Simulation summary

crystal & case & method & remark & result \\
\hline
otherwise H-passivated (110) surface of Si & band of the Si-H stretch of SiH bonded to three Si (3 modes per cell) at the reacting site after the step BH3(g) → BH2* + H* (at two bonded surface atoms (bare Si and bare Si)), 1.3 nm² supercell & DFT (PBEsol) & the product may have lower forms & mean length of the stretching bonds 1.506 Å \\
amorphous InGaZnO_x (In/Ga/Zn molar ratio 4/1/1) & O atom (bonded to 1 In, 1 Ga and 1 Zn at 1.83 to 2.14 Å), sample 4, generated by quenching, no defect introduced & r2SCAN meta-GGA & such values missed their lab check; a learned potential made the glass & quadrupole coupling C_Q of ¹⁷O 4.90 MHz; field-gradient asymmetry η 0.54 \\